Calculated properties

short-circuited TiN(111)/ZrO2(001)/TiN(111) capacitor with a polar Pca2_1 film and Ti-terminated electrodes, 8 cation planes thick, rock-salt TiN strained to fit the film, abrupt single-domain model, polarization counted from cubic fluorite, with 1/2 O removed and 1/2 F added for each outermost cation at its top interface, polarized toward the top interface, at the interface that the polarization points toward by r²SCAN+rVV10 (remark: not checked against measurements; the film reconstructed here) → N_contacts/A for O(film)–Ti(electrode) 11.3 per nm², length of the shortest contact between oxygen in the film and titanium in the electrode 2.04 Å, mean contact distance d(O_film–Ti_electrode) 2.16 Å, N_contacts/A for F(film)–Ti(electrode) 3.8 per nm², length of the shortest contact between fluorine in the film and titanium in the electrode 2.07 Å, mean contact distance d(F_film–Ti_electrode) 2.15 Å
short-circuited TiN(111)/Hf0.5Zr0.5O2(001)/TiN(111) capacitor with a polar Pca2_1 film and Ti-terminated electrodes, 8 cation planes thick, ordered alloy, rock-salt TiN strained to fit the film, abrupt single-domain model, polarization counted from cubic fluorite, with La in place of all the outermost cations and 1/2 O removed for each outermost cation at its top interface, polarized away from the top interface, at the interface that the polarization points toward by r²SCAN+rVV10 (remark: not checked against measurements; the film became distorted at an interface; the film reconstructed here) → N_contacts/A for O(film)–Ti(electrode) 22.7 per nm², length of the shortest contact between oxygen in the film and titanium in the electrode 2.08 Å, mean contact distance d(O_film–Ti_electrode) 2.18 Å, N_contacts/A for Hf(film)–Ti(electrode) 12.6 per nm², length of the shortest contact between hafnium in the film and titanium in the electrode 2.87 Å, mean contact distance d(Hf_film–Ti_electrode) 3.28 Å